CoPd2Ge7Sb [P1]; r²SCAN; DOS within ~0.4 eV of E_F 0.333 states/eV per atom
Ti8C3N2 [No. 12], neutral titanium vacancy defect (next to 2 C and 1 N), cell size N_atoms = 26; HSE; DOS within ~0.4 eV of E_F 0.350 states/eV per atom
Sc2NiAl8 [No. 123], neutral interstitial nickel, cell size N_atoms = 44; TASK; DOS within ~0.4 eV of E_F 0.292 states/eV per atom
La3NiAl5 [No. 189], tin-on-aluminum substitution (6-fold site), 20% Sn substitution; v2-sregTM; DOS within ~0.4 eV of E_F 0.616 states/eV per atom
Hf2Nb4CN5 [No. 156]; optB88-vdW; DOS within ~0.4 eV of E_F 0.319 states/eV per atom
HfZrBi [I4mm], neutral Bi vacancy, 27-atom cell; GGA-PBEsol; DOS within ~0.4 eV of E_F 0.848 states/eV per atom
ordered FeGe0.5Si0.5 [No. 123], antimony-on-silicon substitution, 1 out of 8; r²SCAN (remark: doubtful: the average over energy may be far from the value at the Fermi level itself, and can even change the other way); DOS within ~0.4 eV of E_F 0.595 states/eV per atom
ordered Zr0.5Ti0.5TaN2 [No. 25], molybdenum-on-titanium substitution, 1 out of 4; HSE; DOS within ~0.4 eV of E_F 0.243 states/eV per atom